First-principles data

formula, space group, method, result
Ca2ScRhO6, P2_1/c, r2SCAN meta-GGA, bulk resistivity times mean free path along the axis where the product is largest 40.8 ×10⁻¹⁶ Ω m²; current spin polarisation P -100 %
La8RhPd5, I-4, r2SCAN meta-GGA, average volume per atom 27.5 A^3/atom
KCuF6, C2/m, r2SCAN meta-GGA, average Bader volume of K 20.4 Å³; average Bader volume of Cu 5.8 Å³; average Bader volume of F 14.5 Å³
Ni2GaGe3, C222_1, r2SCAN meta-GGA, minimum nickel–germanium bond distance d_min 2.46 Å; minimum nickel–gallium bond distance d_min 2.47 Å
ZrRhSn, P-62c, r2SCAN meta-GGA, computed band gap with SOC 0.00 eV
AgSb4Te7, P-3m1, r2SCAN+rVV10, number of electrons in occupied 4d states per Ag atom 9.8; barycentre of the filled part of the Ag 4d band referenced to the Fermi energy -4.33 eV; number of electrons in occupied 5s states per Sb atom 1.9; barycentre of the filled part of the Sb 5s band referenced to the Fermi energy -9.06 eV; number of electrons in occupied 5p states per Sb atom 2.8; number of electrons in occupied 5s states per Te atom 1.9
SrMg6In6, Immm, r2SCAN meta-GGA, density of states at the Fermi level 0.30 per eV per atom
Cu4Zn5Si, C2/m, r2SCAN meta-GGA, average Bader volume of Cu 12.6 Å³; average Bader volume of Zn 13.9 Å³; average Bader volume of Si 15.2 Å³